Calculated properties

Within DFT (PBEsol), the SrAg₂ (110) surface in Imma, no. 74 (8.0 Å thick layer) is found to have a work function of 3.28 eV.

the Au₂AgPd (112̄0) surface in P6̄m2, no. 187 (8.7 Å thick layer) was studied in DFT (r2SCAN), where its work function equals 4.74 eV.

Within DFT (PBE), the WAl₁₂ (001) surface in Im3̄, no. 204 (3.8 Å thick layer) is found to have a work function of 4.20 eV.

Within DFT (PBE), the Nb₂AsP (010) surface in Imm2, no. 44 (8.6 Å thick layer) is found to have a work function of 4.55 eV.